A15 Nb$_3$Si in Pm$\bar{3}$n, no. 223
functional: r²SCAN+D3(BJ)-ATM+SOC
N(E) within ~0.4 eV of E$_F$: 1.029 states/eV per atom

Pb$_2$Ge$_3$Si$_3$ in Amm2, no. 38
functional: mBEEF
N(E) within ~0.4 eV of E$_F$: 0.042 states/eV per atom

BaIn$_2$ in P6$_3$/mmc, no. 194
functional: r2SCAN
remark: doubtful
N(E) within ~0.4 eV of E$_F$: 0.125 states/eV per atom

Fe2GaB2 in P2/m
functional: PBEsol
remark: doubtful: it relaxed to a cell whose proportions differ from the given one's by over 8%
N(E) within ~0.4 eV of E$_F$: 0.505 states/eV per atom
spin polarization ratio near the Fermi energy: -12.44 %
maximum zone-centre phonon frequency ω$_{max}$ of the modelled cell: 910.5 cm^-1
max. atomic spin moment m$_s$: 1.242 μB